{"formula": "RuO₃", "sg": "P6₃22", "xc": "r2SCAN meta-GGA", "formation energy from the elements [eV atom⁻¹]": -0.84}
{"formula": "Al₂ZnSe₂S₂", "sg": "C2", "xc": "r2SCAN+rVV10", "formation energy from the elements [eV atom⁻¹]": -1.08}
{"formula": "HfSrP₂", "sg": "I-42d", "xc": "r2SCAN meta-GGA", "formation energy from the elements [eV atom⁻¹]": -1.08}
{"formula": "Ba3Y4O9", "sg": "R32", "xc": "r2SCAN0", "formation energy from the elements [eV atom⁻¹]": -3.49}